First-principles data

Within PBEsol+DMFT, Fe$_6$CoNi$_3$ (P4mm, tetragonal) is found to have a calculated E$_{gap}$ of 0.00 eV.